First-principles data

According to LAK, HfZrTaN3 (P3m1) has a density of states within about 0.2 eV of the Fermi level of 0.319 states/eV per atom.